Simulation summary

| Compound | Symmetry | Theory | Centroid of the occupied ruthenium d states [eV] |
|---|---|---|---|
| Ru$_{27}$Si$_{26}$Ta | Pm$\bar{3}$m, no. 221 | DFT (r2SCAN) | -3.84 |
| Ru$_{27}$Si$_{26}$W | Pm$\bar{3}$m, no. 221 | DFT (r2SCAN) | -3.93 |
| Ru$_8$Si$_7$V | Pm$\bar{3}$m, no. 221 | DFT (r2SCAN) | -3.68 |